Simulation summary

When the reaction O-H* + Hf(NEtMe)4 → O-Hf(NEtMe)3* + HNEtMe (Hf(NEtMe)4 = tetrakis(ethylmethylamido)hafnium) at a full inhibitor layer of butylphosphonic acid (bound by BuPO3H2 + OH* → PC4H10O3* + H2O; 3.3 per nm²), less one molecule per cell, on non-crystalline HfO2 with 6.7 surface OH groups per square nanometer (1.19 nm² surface unit cell) is calculated with r2SCAN+rVV10 (remark: one patch of a glass that a learned potential made), the H–N distance between the reacting atoms in the transition state is 1.03 Å, the Hf–O distance between the reacting atoms in the transition state is 3.04 Å, the O–H distance between the reacting atoms in the transition state is 1.90 Å and the Hf–N distance between the reacting atoms in the transition state is 2.28 Å.

When the reaction O-H* + HfCp(NMe2)3 → O-Hf(C5H5)(NMe2)2* + HNMe2 (HfCp(NMe2)3 = (cyclopentadienyl)tris(dimethylamido)hafnium) at a full inhibitor layer of butyl(dimethylamino)dimethylsilane (bound by SiMe2(nBu)(NMe2) + H* → SiC6H15* + C2H7N; 2.1 per nm²) on amorphous SiO2 with 4.1 OH per nm² (1.45 nm² cell) is calculated with r2SCAN+rVV10 (remark: an unconfirmed saddle; one patch of a glass that a learned potential made; the slab has a lower form), the H–N distance between the reacting atoms in the transition state is 1.26 Å, the Hf–O distance between the reacting atoms in the transition state is 3.64 Å, the O–H distance between the reacting atoms in the transition state is 1.26 Å and the Hf–N distance between the reacting atoms in the transition state is 2.16 Å.

When the reaction N-H* + Hf(NMe2)4 → N-Hf(NMe2)3* + HNMe2 (Hf(NMe2)4 = tetrakis(dimethylamido)hafnium) at a full inhibitor layer of acetic acid (bound by AcOH + NH2* → C2H3O2* + NH3; 4.3 per nm²) on NH2/NH-terminated amorphous Si3N4 (4.3 NH2/nm², 4.3 NH/nm²) (1.16 nm² surface unit cell) is calculated with r2SCAN+rVV10 (remark: one patch of a glass that a learned potential made; the slab has a lower form), the shorter active H-N distance in the transition state is 1.04 Å, the longer reacting H-N distance at the transition state is 1.89 Å, the shorter active Hf-N distance in the transition state is 2.28 Å and the longer reacting Hf-N distance at the transition state is 3.38 Å.

We ran r2SCAN+rVV10 on the reaction O-H* + Hf(NMe2)4 → O-Hf(NMe2)3* + HNMe2 (Hf(NMe2)4 = tetrakis(dimethylamido)hafnium) at a full inhibitor layer of bis(dimethylamino)dimethylsilane (bound by SiMe2(NMe2)2 + H* → SiC4H12N* + C2H7N; 1.8 per nm²) on non-crystalline Al2O3 with 7.2 surface OH groups per square nanometer (1.11 nm² surface unit cell) (remark: one patch of a glass that a learned potential made; the slab has a lower form) and found that its H–N distance between the reacting atoms in the transition state is 1.43 Å, its Hf–O distance between the reacting atoms in the transition state is 2.32 Å, its O–H distance between the reacting atoms in the transition state is 1.10 Å and its Hf–N distance between the reacting atoms in the transition state is 2.21 Å.

We ran r2SCAN+rVV10 on the reaction [C5H5N]H* + Hf(NMe2)4 → [C5H5N]Hf(NMe2)3* + HNMe2 (Hf(NMe2)4 = tetrakis(dimethylamido)hafnium) at a full inhibitor layer of pyridine (bound by pyridine + H* → C5H6N*; 1.4 per nm²) on non-crystalline TiO2 with 4.1 surface OH groups per square nanometer (1.46 nm² surface unit cell) (remark: one patch of a glass that a learned potential made; the reference layer relaxed to a lower form) and found that its shorter active H-N distance in the transition state is 1.03 Å, its longer reacting H-N distance at the transition state is 1.99 Å, its shorter active Hf-N distance in the transition state is 2.36 Å and its longer reacting Hf-N distance at the transition state is 3.22 Å.